First-principles data

Ba2Ag5BiS6 [C2/m] by rev-vdW-DF2 -> CBM effective mass 0.57 m_e
WHfTiO6 [P1] by HSE06 -> CBM effective mass 1.16 m_e
tristrontium tungstate [C2/m, No. 12] by mTASK -> CBM effective mass 1.32 m_e
zinc hafnium nitride (ZnHfN₂) [R3̄m, No. 166] by PBEsol -> CBM effective mass 0.56 m_e
La₄Se₃SCl₄ [Pm, No. 6] by r2SCAN -> CBM effective mass 0.71 m_e
Hf₂N₂Se [Immm, No. 71] by GLLB-SC (remark: doubtful) -> CBM effective mass 0.52 m_e
magnesium lead oxide (Mg₆PbO₈) [Fm3̄m, No. 225] by PBEsol -> CBM effective mass 0.33 m_e
scandium silver sulfide (ScAgS₂) [P3̄m1, No. 164] by WC -> CBM effective mass 0.47 m_e
GaAl₂AsSb₂ [P3m1, No. 156] by mTASK -> CBM effective mass 0.12 m_e
barium lutetium oxide (Ba₂Lu₂O₅) [P4/mmm, No. 123] by r2SCAN -> CBM effective mass 0.68 m_e
Ba₂MgSeO₆ [Fm3̄m, No. 225] by mTASK -> CBM effective mass 0.41 m_e
sodium iridium telluride (NaIrTe₂) [P6₃/mmc, No. 194] by vdW-DF3-opt2 -> CBM effective mass 0.21 m_e
Tl3InH4S4 [P1] by HSE06+D3(BJ) -> CBM effective mass 0.30 m_e
PbZn₃Te₂Se₂ [Cmm2, No. 35] by OFR2 -> CBM effective mass 0.28 m_e
TiSn₃S₅Se₃ [P3m1, No. 156] by HSE06 -> CBM effective mass 0.51 m_e
HgGa₄P₄Se [R3m, No. 160] by PBEsol -> CBM effective mass 0.08 m_e
InAl₃P₂Sb₂ [Cm, No. 8] by SCAN+rVV10 -> CBM effective mass 0.31 m_e
AlB₄P₄Sb [I4̄, No. 82] by LDA -> CBM effective mass 0.34 m_e
cadmium tin zinc oxide (CdSn₂ZnO₄) [Pm, No. 6] by optB88-vdW -> CBM effective mass 0.26 m_e
Ga4TeS3 [P3m1] by r²SCAN+rVV10 -> CBM effective mass 0.20 m_e
KAlSe2 [I-42d] by r2SCAN -> CBM effective mass 0.28 m_e
Sc₃In₃BN₇ [R3m, No. 160] by r2SCAN -> CBM effective mass 0.37 m_e
Li-Hf-Ir-Sn compound LiHfIrSn [F4̄3m, No. 216] by PBEsol (remark: doubtful: two programs disagree under PBEsol) -> CBM effective mass 6.22 m_e
potassium nitrate-III, -0.5% biaxial strain in the (10-10) plane by r2SCAN -> CBM effective mass 2.79 m_e